NbCrPt5 [P4/nmm]; r2SCAN; enthalpy of formation -0.6 eV per atom
Sc4Se5 [I4/m]; r²SCAN+rVV10; enthalpy of formation -2.0 eV per atom
Mn5As2Te2 [P-4m2]; r²SCAN+rVV10; enthalpy of formation -0.5 eV per atom
Ag3Ga2P3 [Pm]; r²SCAN+rVV10; enthalpy of formation -0.2 eV per atom
SrMn2N2 [I4/mmm]; r2SCAN; enthalpy of formation -0.6 eV per atom
GeTeS [P2_1/c]; r²SCAN+rVV10; enthalpy of formation -0.2 eV per atom
Y4B [P2/m]; r2SCAN; enthalpy of formation -0.2 eV per atom
V2W2O9 [R-3c]; HSE06; enthalpy of formation -2.3 eV per atom